bare Ta(110), surface Ta atom (bonded to 10 Ta, and to F of the adsorbate; level with the adsorbate-free surface's top heavy atom; one of 5 alike) beside reacted SiF4 (split into F3Si (on Ta) and F (on Ta)), coverage 0.81 per nm² by RPBE ΔSCF on r2SCAN+rVV10 geometries (remark: its lab check passed, but had no case like this; other products may be lower) -> Ta 4f7/2 binding energy (referenced to the Fermi level, calibrated to one measured line) 22.18 eV, Ta 4f7/2 CLS relative to the substrate component 0.61 eV